Computed values

| Crystal | Symmetry | System | Method | Result |
|---|---|---|---|---|
| ordered In₀.₅Ga₀.₅Al₅N₅As | P1 | uniaxial ε_[100] = +3%, ε_⊥ = 0 | DFT-PBEsol | density of states N(E) averaged over approximately E_F ± 0.4 eV 0.075 states/eV per atom; strain energy per atom 7.462 meV/atom; stress along the uniaxial loading direction (positive for tension) 6.471 GPa |
| ordered VTe₀.₇₅Se₁.₂₅ | Pm | - | DFT (r2SCAN) | density of states N(E) averaged over approximately E_F ± 0.4 eV 0.799 states/eV per atom |
| Zn₆Cu₄PdNi | I4/mmm | - | DFT (r2SCAN) | density of states N(E) averaged over approximately E_F ± 0.4 eV 0.313 states/eV per atom |
| Cu2SnTe3 | Cmc21 | -2% biaxial strain in the (001) plane | DFT (r2SCAN) | density of states N(E) averaged over approximately E_F ± 0.4 eV 0.245 states/eV per atom; strain energy per atom 8.359 meV/atom; mean in-plane stress σ_∥ (positive = tensile) -2.213 GPa |